{"formula": "isolated Rh adatom at an Ta-alloyed A-type step edge on Rh(111) (Ta in alternate edge sites)", "xc": "transition-state theory on r2SCAN+rVV10 with PBEsol's prefactor", "remark": "this method missed its lab check on barriers; the program warned about an electronic state; the slab's magnetism may be an artefact; the added element's arrangement is assumed", "periphery-diffusion hopping rate per path along the foot of the step at 25 °C [s⁻¹]": 5.1e-05, "periphery-diffusion hopping rate per path along the foot of the step at 100 °C [s⁻¹]": 0.13, "periphery-diffusion hopping rate per path along the foot of the step at 250 °C [s⁻¹]": 960, "periphery-diffusion hopping rate per path along the foot of the step at 400 °C [s⁻¹]": 130000}